First-principles data

crystal, case, method, result
Si(110) surface with each topmost Si atom bonded to one H atom, "etch step (*Si)(*SiH)2SiH + H2O(g) → (*Si)(*SiH)SiH(OH) + *SiH2 (H2O breaking the Si-Si chain bond), supercell cross-section 1.25 nm²", r2SCAN+rVV10, Si-O distance at the transition state (a bond that the reaction forms) 1.81 Å; Si-H distance at the transition state (a bond that the reaction forms) 1.88 Å; oxygen–hydrogen separation in the transition state for the bond that breaks 1.12 Å; scissile Si–Si bond length in the transition-state geometry 3.09 Å; lower bound on the magnitude of the TS imaginary frequency 614 cm^-1
(101)-oriented α-cristobalite SiO₂ with 4.9 single surface silanol groups per square nanometer, "etch step (*CH2)(*O)2SiF + H2O(g) → (*CH2)(*O)SiF(OH) + *OH (H2O breaking the Si-O back bond; CH2 in place of one of the site's O neighbours), supercell cross-section 1.63 nm²", r2SCAN+rVV10, Si-O distance at the transition state (a bond that the reaction forms) 1.77 Å; O-H distance at the transition state (a bond that the reaction forms) 1.44 Å; oxygen–hydrogen separation in the transition state for the bond that breaks 1.07 Å; silicon–oxygen separation in the transition state for the bond that breaks 2.14 Å; lower bound on the magnitude of the TS imaginary frequency 451 cm^-1